DFT results

With r2SCAN-D4//PBE0-D3(BJ), we obtain for the gas-phase reaction Cu(NEtMe) → CuH + MeN=CHMe (remark: not checked against measurements) a ΔH_298K for the reaction of 59.3 kJ mol⁻¹.

With rev-vdW-DF2, we obtain for WHF5 on W(110) (remark: some starts fell apart, so it may be short-lived) a shortest W_ads–W_surf distance of 2.76 Å, a shortest interfacial F–W bond, adsorbate F to surface W of 2.18 Å, a shortest interfacial H–W bond, adsorbate H to surface W of 1.90 Å, a r_max(W–F), adsorbate-internal bonds of 2.01 Å and a W–H bond length in the adsorbate of 1.84 Å.

With one-shot HSE06 on r2SCAN+rVV10 orbitals and geometries, we obtain for an unsupported (011) nanosheet comprising 8 cationic layers of m-Hf0.5Zr0.5O2 (P21/c) (1 H2O adsorbed on each side of the slab per 38 Å² cell, alternating Hf and Zr cation planes) (remark: not checked against measurements; sensitive to the arrangement of H; the k-mesh can miss a band edge) an electron affinity from the bulk CBM, averaged over both surfaces of 1.46 eV.

Calculations on the [Ce(OH)4(H2O)2] species in an aqueous medium (distorted octahedral, S = 0) with ωB97M-V/SMD//B3LYP-D4 with no outer waters yield an ε_HOMO of -10.385 eV, a LUMO level (possibly a diffuse orbital) of -0.335 eV, a solvation free energy (continuum model) of -211.7 kJ mol⁻¹ and a μ of 13.01 D.